Calculated properties

We ran GGA-PBEsol on O replacing F (OF) (site 2 of 2) in AgF3Rb (I4/mcm, No. 140) (O doping level: 4.17%) and found that its density of states N(E) averaged over approximately EF ± 0.4 eV is 0.353 states/eV per atom.
When AuFe4V (F-43m, No. 216) is calculated with LDA (remark: doubtful), the density of states N(E) averaged over approximately EF ± 0.4 eV is 0.826 states/eV per atom, the spin polarisation near the Fermi level is -9.59 % and the largest local spin magnetic moment μ_spin is 1.691 Bohr magnetons.
When Rh4ScSn7 (Immm) (close pair) is calculated with optPBE-vdW, the density of states N(E) averaged over approximately EF ± 0.4 eV is 0.435 states/eV per atom.
When Re replacing W (Re_{W}) in PtRhVW (Pmmm, No. 47) (1 out of 8) is calculated with GGA-PBEsol, the density of states N(E) averaged over approximately EF ± 0.4 eV is 0.639 states/eV per atom.
We ran r2SCAN+SOC on a neutral vacancy on the Ir sublattice (VIr) (site 1 of 3) in Ir5Ru (Cmmm, No. 65) (36-site supercell) and found that its density of states N(E) averaged over approximately EF ± 0.4 eV is 0.918 states/eV per atom.
When a neutral vacancy on the W sublattice (VW) (14-fold site) in CrMoW (P3m1, No. 156) (36-site supercell) is calculated with r2SCAN+rVV10, the density of states N(E) averaged over approximately EF ± 0.4 eV is 0.664 states/eV per atom.
When Nb replacing Ti (NbTi) in Mo4TaTiW2 (R-3m, No. 166) (Nb doping level: 16.7%) is calculated with GGA-PBEsol, the density of states N(E) averaged over approximately EF ± 0.4 eV is 0.581 states/eV per atom.
We ran GGA-PBEsol on Bi replacing Sb (BiSb) (next to 2 Au and 3 Se) in AuSb3Se3 (P21/m, No. 11) (1 out of 12) and found that its density of states N(E) averaged over approximately EF ± 0.4 eV is 0.362 states/eV per atom.
We ran r²SCAN on Zn replacing Pt (ZnPt) in Mg5PtRh4 (P4/mmm, No. 123) (1 out of 4) and found that its density of states N(E) averaged over approximately EF ± 0.4 eV is 0.472 states/eV per atom.
We ran r²SCAN on a neutral Se interstitial in Sn2Pt3S2Se8 (P3m1) (45-atom cell) and found that its density of states N(E) averaged over approximately EF ± 0.4 eV is 0.139 states/eV per atom.
When Hf replacing Ti (HfTi) in CuTiZr (P4/nmm, No. 129) (1 out of 8) is calculated with HISS, the density of states N(E) averaged over approximately EF ± 0.4 eV is 0.425 states/eV per atom.
We ran LDA on Re replacing Al (ReAl) in B2 AlRu (Pm-3m, No. 221) (1 out of 16) and found that its density of states N(E) averaged over approximately EF ± 0.4 eV is 0.687 states/eV per atom.
When a neutral Au antisite on the Nb site (AuNb) in AuNbZr2 (P4/mmm, No. 123) (32-site supercell) is calculated with BEEF-vdW, the density of states N(E) averaged over approximately EF ± 0.4 eV is 1.063 states/eV per atom.
When a neutral Cu-on-Pd antisite in NbPdCu4 (F-43m) (24-atom cell) is calculated with HSE06, the density of states N(E) averaged over approximately EF ± 0.4 eV is 0.403 states/eV per atom.
When Pb replacing Ru (Pb_{Ru}) in B2 RuV (Pm-3m, No. 221) (1 out of 16) is calculated with LDA, the density of states N(E) averaged over approximately EF ± 0.4 eV is 1.576 states/eV per atom.
We ran r²SCAN on Fe replacing Co (FeCo) in Al4CoRu3 (P4/mmm, No. 123) (1 out of 4) and found that its density of states N(E) averaged over approximately EF ± 0.4 eV is 0.694 states/eV per atom.